{"compound": "Sr₄Al₆O₁₃", "space_group": "I4̄3m, No. 217", "method": "r²SCAN+rVV10", "mass per unit volume [g cm⁻³]": 3.24, "ΔE vs. competing phases [meV atom⁻¹]": 54, "cohesive energy per atom [eV/atom]": 6.21}
{"compound": "Cu₇O₈", "space_group": "C2/m, No. 12", "system": "(100) facet", "method": "r²SCAN+U+rVV10", "work function φ [eV]": 6.53}
{"compound": "Y₃ReO₇", "space_group": "C222₁, No. 20", "method": "r²SCAN, quasi-harmonic to first order", "mean linear thermal expansion coefficient at 300 K from r2SCAN [10⁻⁶/K]": 3.3, "mean α_L (r²SCAN, 300–1000 K) [10⁻⁶/K]": 4.4, "Grüneisen γ (300 K, r²SCAN)": 0.60, "(∂P/∂T)_V at 300 K (r2SCAN) [MPa/K]": 1.48}
{"compound": "V₄Pt₂C₃", "space_group": "P3̄m1, No. 164", "method": "r²SCAN", "mean atomic volume [A^3/atom]": 10.9}
{"compound": "Cd₃TeO₆", "space_group": "R3̄, No. 148", "method": "HSE", "calculated lowest direct bandgap [eV]": 2.53, "calculated band gap including spin-orbit coupling [eV]": 2.47, "mass per unit volume [g cm⁻³]": 6.87, "ΔE vs. competing phases [meV atom⁻¹]": -72}
{"compound": "Zr3MoN6", "space_group": "Ia-3", "method": "r²SCAN", "bulk modulus K [GPa]": 230}
{"compound": "Ba₃Ta₂O₇", "space_group": "I4/mmm, No. 139", "method": "r²SCAN", "enthalpy of formation [eV/atom]": -3.09}
{"compound": "LiRe₂Al₅", "space_group": "P4/mmm, No. 123", "method": "r²SCAN", "mass per unit volume [g cm⁻³]": 7.35, "ΔE vs. competing phases [meV atom⁻¹]": 149, "cohesive energy per atom [eV/atom]": 4.51, "density of states at the Fermi energy [per eV per atom]": 0.34}